At the r2SCAN with spin-orbit coupling level, Ga3AsS3 (space group Pmn21) shows a Rashba coupling strength α_R at the bottom of the conduction band in r2SCAN of 0.01 eV Å and a r2SCAN VBM valley splitting of 0.000 meV.